Simulation summary

Formula; Space group; Case; Functional; Result
In3GaSe2S2; P3m1; -; r²SCAN+rVV10; softest optical mode frequency at q = 0 (negative if unstable) 17.87 1/cm
Mg2Br3I; P3m1; -; GW (G0W0 from PBE); computed minimum direct band gap 4.775 eV
ordered MgS₀.₅Te₀.₅; P3m1, no. 156; -1% biaxial strain parallel to (112̄0); PBE0@PBE; computed minimum direct band gap 3.026 eV
CoNi₃GeSi₃; Pm, no. 6; +2.4% biaxial strain parallel to (001); PBEsol; computed VBM–CBM gap 0.00 eV
Al₄PAs₂Sb; Cm, no. 8; at the lattice parameters of Ga₄PAs₂Sb; PBEsol; "average nearest-neighbor distance ⟨dNN⟩ 2.431 Å; average of the 4 shortest interatomic distances from the Al site 2.479 Å"
Ce3ZrO8; C2/m; -; PBEsol; computed VBM–CBM gap 2.00 eV
V4ZrN5; R-3m; -; PET-OMat-S (machine-learned potential); B0 266 GPa
ordered Sn₀.₅Ge₀.₅Se; Pmn2₁, no. 31; -; LDA; cell volume per atom 23.8 A^3/atom
dysprosium nickel silicide Dy₂Ni₂Si; Fdd2, no. 43; -; PBE; cell volume per atom 17.9 A^3/atom
ordered SnS₀.₅Se₀.₅; P3m1, no. 156; at the lattice parameters of Pb₂SSe; LDA; average DOS within approximately ±0.2 eV of the Fermi level 0.092 states/eV per atom
ordered Ga₀.₁₂₅Al₀.₈₇₅As; P4̄m2, no. 115; (001) plane strained biaxially by +3%, remaining dimensions unchanged; HSE06; computed minimum direct band gap 1.992 eV
cadmium tin oxide CdSnO₂; P4mm, no. 99; -; LDA; heat of formation -1.25 eV atom⁻¹
Ge₂SbScO₅; P3m1, no. 156; -; SCAN; computed VBM–CBM gap 0.00 eV
In₂Si₃O₉; P6₃/mcm, no. 193; -; MACE-MPA-0 (machine-learned potential); heat of formation -2.45 eV atom⁻¹
Mg2Pb2As3P; R3m; -; PBEsol; cell volume per atom 28.2 A^3/atom
β-cobalt aluminide; -; uniaxial strain ε = +1.5% along [001]; PBE; average DOS within approximately ±0.2 eV of the Fermi level 0.412 states/eV per atom